Simulation summary

With r²SCAN, we obtain for Ga4V2Zr (I4/mmm, #139) a net spin moment of 0.0 μ_B/atom.